DFT results

## dissociation of adsorbed SiC into adsorbed C and Si atoms on the Al/Co-terminated CoAl(110) surface
optB88-vdW//rev-vdW-DF2 results
remark: not checked against measurements
energy change of the surface reaction, each species adsorbed on its own: -0.55 eV

## the reaction AlHI* → AlH* + I* on Al/Rh-terminated RhAl(110)
optB88-vdW//rev-vdW-DF2 results
remark: this method puts whole depositions too far uphill; a bond is so stretched that an adsorbate may be little more than its pieces
energy change of the surface reaction, each species adsorbed on its own: -0.09 eV

## F_O in the TiN(001)/a-SiO2/TiN(001) stack with 1.7 excess O per nm², 2.0 Å from the terminating plane of the electrode at interface 1, local bonding 2 Si + 1 Ti, density per area 8.6×10¹³ cm⁻²
PBEsol results
remark: one site in one model; not checked against measurements
E^f at EF of the metal electrode, vs. F2 and O2 molecules: 0.89 eV

## amorphous In-Ga-Zn-O (In:Ga:Zn = 3:1:2), O atom (bonded to 2 In, 1 Ga and 1 Zn; 2.95 Å from the defect) at interstitial H (charge -1; as a hydroxyl; nearest metals Zn at 2.2 Å, In at 2.4 Å, In at 2.6 Å, In at 2.7 Å and Ga at 3.0 Å)
HSE06 on r2SCAN geometries results
remark: such values missed their lab check; a learned potential made the glass; metals trap two of the electrons, and in HSE06 such forms are almost never as stable as charge +1
¹⁷O quadrupole coupling C_Q (eQV_zz/h): 3.35 MHz